Formula, Space group, System, Functional, Remark, Result
ordered Sn₀.₂₅Ge₀.₇₅, "P3m1, trigonal", "+2.4% uniaxial strain along [0001], other dimensions held", PBEsol, -, "energy relative to the unstrained cell 5.531 meV/atom; uniaxial stress, positive in tension 2.865 GPa"
sodium chromite (NaCrO₂), "C2/m, monoclinic", +1.5% uniaxial strain along [001], MACE-MPA-0 (machine-learned potential), -, "energy relative to the unstrained cell 1.391 meV/atom; uniaxial stress, positive in tension 2.636 GPa"
Ga2AlAs2Sb, I-4m2, +0.5% biaxial strain in the (001) plane, PBEsol, -, "energy relative to the unstrained cell 0.373 meV/atom; mean in-plane stress, positive in tension 0.494 GPa"
TiSiC2, P63mc, +1.12% shear strain between [1-100] and [0001], PET-OMat-S (machine-learned potential), -, energy relative to the unstrained cell 0.268 meV/atom; shear stress 0.628 GPa
VGe₂As, -, "2D form, -1% biaxial strain in its plane", MACE-MPA-0 (machine-learned potential), -, "energy relative to the unstrained cell 0.906 meV/atom; mean in-plane stress, positive in tension -0.448 N/m"
GaAlNAs, P3m1, +3% uniaxial strain along [1-100], rev-vdW-DF2, doubtful, energy relative to the unstrained cell 3.829 meV/atom
Li₈GeO₆, "P6₃cm, hexagonal", "+1% uniaxial strain along [1-100], other dimensions held", PET-OMat-S (machine-learned potential), -, "energy relative to the unstrained cell 0.406 meV/atom; uniaxial stress, positive in tension 1.346 GPa"
K3TaO8, I-42m, -0.75% biaxial strain in the (001) plane, r2SCAN+D3(BJ)-ATM, -, "energy relative to the unstrained cell 0.640 meV/atom; mean in-plane stress, positive in tension -0.930 GPa"
ordered Sn₀.₅Ge₀.₅Si₂N₄, "Pm, monoclinic", "-3% biaxial strain in the (001) plane, other dimensions held", GFN1-xTB (tight binding), -, "energy relative to the unstrained cell 24.75 meV/atom; mean in-plane stress, positive in tension -11.86 GPa"
Ga₂AlBN₄, "Pm, monoclinic", -2% biaxial strain in the (001) plane, PBEsol, -, "energy relative to the unstrained cell 11.62 meV/atom; mean in-plane stress, positive in tension -9.740 GPa"
ordered Y₃Sc₀.₅Ga₀.₅N₄, "C2/m, monoclinic", -1.5% uniaxial strain along [010], PBEsol, -, "energy relative to the unstrained cell 2.796 meV/atom; uniaxial stress, positive in tension -4.415 GPa"
Zn2SSe, Cm, -1% biaxial strain in the (100) plane, Stillinger-Weber (force field), -, "energy relative to the unstrained cell 2.087 meV/atom; mean in-plane stress, positive in tension -1.570 GPa"
Pb3SnTe4, P4/mmm, -1.2% biaxial strain in the (001) plane, GFN1-xTB (tight binding), -, "energy relative to the unstrained cell 8.726 meV/atom; mean in-plane stress, positive in tension -3.941 GPa"
Ba2TiZrO6, P4/mmm, -2% uniaxial strain along [100], PET-OMAD-S (machine-learned potential), -, "energy relative to the unstrained cell 4.370 meV/atom; uniaxial stress, positive in tension -5.210 GPa"
yttrium oxide (Y₂O₃), "R3̄c, rhombohedral", -1.5% biaxial strain in the (0001) plane, PBE, -, "energy relative to the unstrained cell 6.288 meV/atom; mean in-plane stress, positive in tension -4.424 GPa"
Mg3CdO4, Pm-3m, -1% biaxial strain in the (110) plane, PET-OMAD-S (machine-learned potential), -, "energy relative to the unstrained cell 2.081 meV/atom; mean in-plane stress, positive in tension -3.179 GPa"
ordered Mg₀.₅Cd₀.₅SnO₃, "R3, rhombohedral", +0.75% biaxial strain in the (11-20) plane, PBE, -, "energy relative to the unstrained cell 0.872 meV/atom; mean in-plane stress, positive in tension 1.598 GPa"
zirconium tetrachloride (ZrCl₄), "P2/c, monoclinic", -3% uniaxial strain along [100], optB88-vdW, -, "energy relative to the unstrained cell 1.779 meV/atom; uniaxial stress, positive in tension -0.682 GPa"
shandite-type Ni₃In₂S₂, -, +1.5% uniaxial strain along [0001], PET-MAD-S 1.6 (machine-learned potential), -, "energy relative to the unstrained cell 1.348 meV/atom; uniaxial stress, positive in tension 1.778 GPa"
manganese silicon nitride (MnSiN₂), "Pna2₁, orthorhombic", "+3.6% biaxial strain in the (001) plane, other dimensions held", PBEsol, doubtful, energy relative to the unstrained cell 31.79 meV/atom
InGa2AlP4, Amm2, "-3% biaxial strain in the (100) plane, other dimensions held", MACE-MPA-0 (machine-learned potential), -, "energy relative to the unstrained cell 24.95 meV/atom; mean in-plane stress, positive in tension -6.241 GPa"
WAlN₂ (tungsten aluminum nitride), "P3m1, trigonal", +3% biaxial strain in the (0001) plane, SevenNet-0 (machine-learned potential), -, "energy relative to the unstrained cell 15.50 meV/atom; mean in-plane stress, positive in tension 6.554 GPa"
In₅Cl₉ (indium chloride), "R3̄c, rhombohedral", "+2.4% biaxial strain in the (0001) plane, other dimensions held", PET-OMAD-S (machine-learned potential), -, "energy relative to the unstrained cell 3.089 meV/atom; mean in-plane stress, positive in tension 0.715 GPa"
ordered In₀.₄Ga₀.₆Sb, "R3m, rhombohedral", -1% biaxial strain in the (0001) plane, PBE, -, "energy relative to the unstrained cell 1.853 meV/atom; mean in-plane stress, positive in tension -0.897 GPa"
KAgBr₂ (potassium silver bromide), "P3̄m1, trigonal", +0.75% biaxial strain in the (0001) plane, LDA, -, "energy relative to the unstrained cell 0.474 meV/atom; mean in-plane stress, positive in tension 0.376 GPa"
Ni₃CuAl₄ intermetallic, "R3̄m, rhombohedral", -2% biaxial strain in the (0001) plane, EAM (force field), -, "energy relative to the unstrained cell 6.799 meV/atom; mean in-plane stress, positive in tension -4.350 GPa"
beta-lithium arsenate, -, +1.2% uniaxial strain along [001], PET-OMAD-S (machine-learned potential), -, "energy relative to the unstrained cell 0.547 meV/atom; uniaxial stress, positive in tension 1.349 GPa"
ordered In₀.₇₅Ga₀.₂₅Te, -, "2D form, +4.5% biaxial strain in its plane", PET-OMat-S (machine-learned potential), -, "energy relative to the unstrained cell 25.71 meV/atom; mean in-plane stress, positive in tension 2.015 N/m"
HfSnS₃Se, "Cm, monoclinic", +1% biaxial strain in the (001) plane, rev-vdW-DF2, -, "energy relative to the unstrained cell 1.309 meV/atom; mean in-plane stress, positive in tension 0.868 GPa"
α-CsCl, Pm-3m, +0.75% biaxial strain in the (001) plane, AM05, -, "energy relative to the unstrained cell 0.522 meV/atom; mean in-plane stress, positive in tension 0.312 GPa"
ordered InGa₀.₅Al₀.₅O₃, "R3, rhombohedral", +0.75% biaxial strain in the (11-20) plane, PBEsol, -, "energy relative to the unstrained cell 0.978 meV/atom; mean in-plane stress, positive in tension 2.191 GPa"
Co₂CrFe₃O₈ (cobalt chromium iron oxide), "R3̄m, rhombohedral", +0.75% biaxial strain in the (0001) plane, MACE-MPA-0 (machine-learned potential), -, "energy relative to the unstrained cell 1.132 meV/atom; mean in-plane stress, positive in tension 2.187 GPa"